Simulation summary

[HSE06+D3] C6H4BrNO in P2_1/c, P = 6 GPa: longest distance from N to its first shell of neighbours = 1.334 Å, change in volume = -23.63 %
[DFT-r2SCAN] LaMn2SiN in Cmcm, -1.5% uniaxial strain along [100]: longest distance from N to its first shell of neighbours = 1.929 Å, mean transverse strain = 0.414 %
[r2SCAN+rVV10] Si3N in Cmmm: longest distance from N to its first shell of neighbours = 1.109 Å
[DFT-HSE06] Si2CN4 in Aea2, -0.5% uniaxial strain along [010]: longest distance from N to its first shell of neighbours = 1.728 Å, mean transverse strain = 0.240 %
[r2SCAN+D3(BJ)] In3B3N4P2 in Amm2, at 5 GPa: longest distance from N to its first shell of neighbours = 1.585 Å, change in volume = -10.30 %
[DFT-r2SCAN] La2Ni4Sb2CN in C2/m, uniaxial [010] strain of +0.75%: longest distance from N to its first shell of neighbours = 1.898 Å, mean transverse strain = -0.241 %
[DFT-PBEsol] HfZr2VN4 in Cm, -1.5% uniaxial strain along [100]: longest distance from N to its first shell of neighbours = 2.294 Å, mean transverse strain = 0.415 %
[HSE06+D3] C3H8ClNO4 in P2_1/c, P = 4 GPa: longest distance from N to its first shell of neighbours = 1.026 Å, change in volume = -14.40 %
[HSE06+D3] C4H6I2N2Zn in Cmcm: longest distance from N to its first shell of neighbours = 1.148 Å
[HSE06+D3] C3H5N9 in P-1, biaxially strained by -1.5% in the (001) plane: longest distance from N to its first shell of neighbours = 1.438 Å, strain normal to the (001) plane = 1.460 %
[DFT-HSE06] Sr2TaNO3 in Immm: longest distance from N to its first shell of neighbours = 2.026 Å
[DFT-r2SCAN] strontium magnesium lead nitride (SrMg3PbN4) in Cm, uniaxial [001] strain of +1.5%: longest distance from N to its first shell of neighbours = 2.391 Å, mean transverse strain = -0.279 %